| Compound | Case | Method | Volume [Å³/atom] |
|---|---|---|---|
| trirutile-type MgBi2O6 | under biaxial strain of -1% in the (001) plane | hybrid DFT (HSE06) | 12.4 |